Simulation summary

* bare Ru(0001), reaction [C5H9O2]* + HfCl4 → Cl* + [C5H9O2]HfCl3* at a full inhibitor layer of pivalic acid (bound by tBuCOOH → C5H9O2* + ½ H2; 3.8 per nm²), 1.57 nm² cell, gas at 10 Pa: transition-state theory on rev-vdW-DF2//r2SCAN+rVV10 (remark: not checked against measurements; a product has no bond to the surface, and might desorb; from a constrained structure, not a true saddle; the top may be a constrained point on the way into the layer; with estimated vibrations) log10 of the net turnover frequency in s⁻¹ at 150 °C, neglecting competing reactions -9.5, log10 of the net turnover frequency in s⁻¹ at 250 °C, neglecting competing reactions -7.7, log10 of the net turnover frequency in s⁻¹ at 350 °C, neglecting competing reactions -6.4
* W(110) (clean surface), reaction Si(OH)(OtBu)3 → Si(OtBu)3* + OH* (Si(OH)(OtBu)3 = tris(tert-butoxy)(hydroxy)silane), surface cell area 1.13 nm², p = 10 Pa: transition-state theory on rev-vdW-DF2//r2SCAN+rVV10 (remark: this method missed its lab check on sticking probabilities; crowded by its periodic images; the adsorbed molecule has a nearly broken bond; the product can fall back, so it assumes a further step that takes 1 s; the saddle may be that of another motion) log10 of the net turnover frequency in s⁻¹ at 150 °C, neglecting competing reactions 4.2, log10 of the net turnover frequency in s⁻¹ at 250 °C, neglecting competing reactions 4.0, log10 of the net turnover frequency in s⁻¹ at 350 °C, neglecting competing reactions 1.0, log10 of the net turnover frequency in s⁻¹ at 450 °C, neglecting competing reactions -1.4
* Mo(110) (clean surface), reaction [C4H7O]* + MoCl5 → Cl* + [C4H7O]MoCl4* at a full inhibitor layer of butanal (bound by butanal → C4H7O* + ½ H2; 5.9 per nm²), less one molecule per cell,, surface cell area 1.54 nm², p = 10 Pa: transition-state theory on r2SCAN+rVV10 (remark: not checked against measurements; each molecule is taken to wait as the bound ion; from a constrained structure, not a true saddle; the adsorbed precursor is ionized, so this holds only at about one per cell; the product can fall back, so it assumes a further step that takes 1 s; the rate leaves out the wait in a deeper state, so may be far too fast; the top may be a constrained point on the way into the layer; with estimated vibrations) log10 of the net turnover frequency in s⁻¹ at 250 °C, neglecting competing reactions 1.3, log10 of the net turnover frequency in s⁻¹ at 400 °C, neglecting competing reactions 0.4, log10 of the net turnover frequency in s⁻¹ at 550 °C, neglecting competing reactions -2.0
* native cobalt oxide, modelled as wurtzite CoO(0001) with 5.7 bridging OH/nm², reaction O-H* + HfCl4 → O-HfCl3* + HCl, surface cell area 1.40 nm², p = 10 Pa: transition-state theory on optB88-vdW//r2SCAN+rVV10 (remark: r2SCAN+rVV10 missed its lab check on sticking probabilities; includes a rearrangement of the surface; other bonds change too; the products lie above the transition state; the saddle covers only an earlier part of the step; the saddle covers only part of the step; this method nearly closes the oxide's gap; with estimated vibrations) log10 of the net turnover frequency in s⁻¹ at 150 °C, neglecting competing reactions 2.4, log10 of the net turnover frequency in s⁻¹ at 250 °C, neglecting competing reactions 4.0, log10 of the net turnover frequency in s⁻¹ at 350 °C, neglecting competing reactions 4.1, log10 of the net turnover frequency in s⁻¹ at 450 °C, neglecting competing reactions 4.0
* amorphous SiO2 with 4.1 OH per nm², reaction O-H* + MoO2Cl2 → O-MoO2Cl* + HCl at a full inhibitor layer of 1,2,4-triazole (bound by triazole + OH* → C2H2N3* + H2O; 3.4 per nm²), less one molecule per cell,, 1.45 nm² cell, gas at 10 Pa: transition-state theory on ωB97M-V//r2SCAN+rVV10 (remark: not checked against measurements; one patch of a glass that a learned potential made; the slab has a lower form; with estimated vibrations) log10 of the net turnover frequency in s⁻¹ at 250 °C, neglecting competing reactions 1.0, log10 of the net turnover frequency in s⁻¹ at 400 °C, neglecting competing reactions 0.7, log10 of the net turnover frequency in s⁻¹ at 550 °C, neglecting competing reactions 0.5
* Si0.5Ge0.5(100)-(2×1), with one H on each dimer atom, reaction Si2H6 → SiH2(SiH3)* + H* (opening one of the surface's Si-Ge bonds), 1.22 nm² cell, gas at 10 Pa: transition-state theory on r2SCAN+rVV10 (remark: this method missed its lab check on sticking probabilities; one random arrangement of the alloy; with estimated vibrations) log10 of the net turnover frequency in s⁻¹ at 150 °C, neglecting competing reactions -19.3, log10 of the net turnover frequency in s⁻¹ at 250 °C, neglecting competing reactions -15.3, log10 of the net turnover frequency in s⁻¹ at 350 °C, neglecting competing reactions -12.6, log10 of the net turnover frequency in s⁻¹ at 450 °C, neglecting competing reactions -10.6
* amorphous Al₂O₃ with 7.2 OH/nm², reaction O-H* + MoCl5 → O-MoCl4* + HCl at a full inhibitor layer of dichlorodimethylsilane (bound by SiMe2Cl2 + H* → SiC2H6Cl* + HCl; 3.6 per nm²), surface cell area 1.11 nm², p = 10 Pa: transition-state theory on optB88-vdW//r2SCAN+rVV10 (remark: not checked against measurements; from a constrained structure, not a true saddle; one patch of a glass that a learned potential made; the final products' energy is unknown; the slab has a lower form; with estimated vibrations) log10 of the net turnover frequency in s⁻¹ at 250 °C, neglecting competing reactions -42.4, log10 of the net turnover frequency in s⁻¹ at 400 °C, neglecting competing reactions -33.5, log10 of the net turnover frequency in s⁻¹ at 550 °C, neglecting competing reactions -27.8
* amorphous HfO₂ with 6.7 OH/nm², reaction O-H* + HfCp(NMe2)3 → O-Hf(C5H5)(NMe2)2* + HNMe2 (HfCp(NMe2)3 = (cyclopentadienyl)tris(dimethylamido)hafnium) at a full inhibitor layer of CF3COOH (bound by CF3COOH + OH* → C2O2F3* + H2O; 4.2 per nm²), surface cell area 1.19 nm², p = 10 Pa: transition-state theory on optB88-vdW//r2SCAN+rVV10 (remark: not checked against measurements; a surface atom is drawn up, over an unknown barrier; an unconfirmed saddle; one patch of a glass that a learned potential made; with estimated vibrations) log10 of the net turnover frequency in s⁻¹ at 150 °C, neglecting competing reactions -12.1, log10 of the net turnover frequency in s⁻¹ at 250 °C, neglecting competing reactions -10.7, log10 of the net turnover frequency in s⁻¹ at 350 °C, neglecting competing reactions -9.7
* bare TiN(100) surface, reaction Zr(NMe2)4 → C8H23N4Zr* + H* (by C-H scission, on the surface's metal atoms; Zr(NMe2)4 = tetrakis(dimethylamido)zirconium), surface cell area 1.16 nm², p = 10 Pa: transition-state theory on r2SCAN+rVV10 (remark: this method missed its lab check on sticking probabilities; assumes that the H is carried off; crowded by its periodic images) log10 of the net turnover frequency in s⁻¹ at 150 °C, neglecting competing reactions 3.4, log10 of the net turnover frequency in s⁻¹ at 250 °C, neglecting competing reactions 4.1, log10 of the net turnover frequency in s⁻¹ at 350 °C, neglecting competing reactions 4.1, log10 of the net turnover frequency in s⁻¹ at 450 °C, neglecting competing reactions 4.1
* amorphous TiO₂ with 4.1 OH/nm², reaction MoCl5 → MoCl4* + Cl* at a full inhibitor layer of acetic acid (bound by AcOH + OH* → C2H3O2* + H2O; 4.1 per nm²), less one molecule per cell,, surface cell area 1.46 nm², p = 10 Pa: transition-state theory on rev-vdW-DF2//r2SCAN+rVV10 (remark: not checked against measurements; one patch of a glass that a learned potential made; the product can fall back, so it assumes a further step that takes 1 s; with estimated vibrations) log10 of the net turnover frequency in s⁻¹ at 250 °C, neglecting competing reactions -8.7, log10 of the net turnover frequency in s⁻¹ at 400 °C, neglecting competing reactions -9.9, log10 of the net turnover frequency in s⁻¹ at 550 °C, neglecting competing reactions -10.7
* amorphous Si₃N₄ with 4.3×10¹⁴ cm⁻² NH₂ and 4.3×10¹⁴ cm⁻² NH, reaction [C11H19O2]* + Hf(NMe2)4 → NMe2* + [C11H19O2]Hf(NMe2)3 (Hf(NMe2)4 = tetrakis(dimethylamido)hafnium) at a full inhibitor layer of 2,2,6,6-tetramethyl-3,5-heptanedione (enol) (bound by Hthd + NH2* → C11H19O2* + NH3; 1.7 per nm²), less one molecule per cell,, surface cell area 1.16 nm², p = 10 Pa: transition-state theory on r2SCAN+rVV10 (remark: not checked against measurements; from a constrained structure, not a true saddle; its edge-sharing tetrahedra may be unusually reactive; one patch of a glass that a learned potential made; other bonds change too; the final products' energy is unknown; the reference layer relaxed to a lower form; the slab has a lower form; with estimated vibrations) log10 of the net turnover frequency in s⁻¹ at 150 °C, neglecting competing reactions -56.9, log10 of the net turnover frequency in s⁻¹ at 250 °C, neglecting competing reactions -47.5, log10 of the net turnover frequency in s⁻¹ at 350 °C, neglecting competing reactions -41.1
* Cu(111) (clean surface), reaction HfCp(NMe2)3 → Hf(C5H5)(NMe2)2* + NMe2* (HfCp(NMe2)3 = (cyclopentadienyl)tris(dimethylamido)hafnium) at a full inhibitor layer of methanesulfonic acid (bound by MeSO3H → CH3SO3* + ½ H2; 5.4 per nm²), surface cell area 1.48 nm², p = 10 Pa: transition-state theory on r2SCAN+rVV10 (remark: not checked against measurements; a lower path may exist; a surface atom is drawn up, over an unknown barrier; an inhibitor lifts off the surface, over an unknown barrier; an unconfirmed saddle; includes a rearrangement of the surface; the inhibitors move aside, over an unknown barrier; the product can fall back, so it assumes a further step that takes 1 s; the reference layer relaxed to a lower form; with estimated vibrations) log10 of the net turnover frequency in s⁻¹ at 150 °C, neglecting competing reactions -24.5, log10 of the net turnover frequency in s⁻¹ at 250 °C, neglecting competing reactions -23.1, log10 of the net turnover frequency in s⁻¹ at 350 °C, neglecting competing reactions -22.2
* amorphous MoO₃ with 4.1 OH/nm² (model of the native oxide on Mo), reaction O-H* + Hf(NMe2)4 → O-Hf(NMe2)3* + HNMe2 (Hf(NMe2)4 = tetrakis(dimethylamido)hafnium) at a full inhibitor layer of (dimethylamino)trimethylsilane (bound by SiMe3(NMe2) + H* → SiC3H9* + C2H7N; 2.7 per nm²), less one molecule per cell,, surface cell area 1.46 nm², p = 10 Pa: transition-state theory on rev-vdW-DF2//r2SCAN+rVV10 (remark: not checked against measurements; from a constrained structure, not a true saddle; its electronic state is in doubt; one patch of a glass that a learned potential made; the true top may be higher; with estimated vibrations) log10 of the net turnover frequency in s⁻¹ at 150 °C, neglecting competing reactions -0.1, log10 of the net turnover frequency in s⁻¹ at 250 °C, neglecting competing reactions -0.8, log10 of the net turnover frequency in s⁻¹ at 350 °C, neglecting competing reactions -1.2
* Cl-terminated Si(100)-(2×1), one Cl per surface dimer atom, reaction Cl* + B2H6 → H* + B2H5Cl, surface cell area 1.18 nm², p = 10 Pa: transition-state theory on rev-vdW-DF2//r2SCAN+rVV10 (remark: this method missed its lab check on sticking probabilities) log10 of the net turnover frequency in s⁻¹ at 150 °C, neglecting competing reactions -17.8, log10 of the net turnover frequency in s⁻¹ at 250 °C, neglecting competing reactions -14.2, log10 of the net turnover frequency in s⁻¹ at 350 °C, neglecting competing reactions -11.7, log10 of the net turnover frequency in s⁻¹ at 450 °C, neglecting competing reactions -9.8